Computed values

[DFT-PBEsol] Pt2AuCu in R-3m, (11-20) slab, 12.4 Å thick layer: WF = 5.19 eV
[DFT-PBEsol] Pd6ZnIn5 in C2/m, (010) slab, 13.7 Å thick layer: WF = 4.56 eV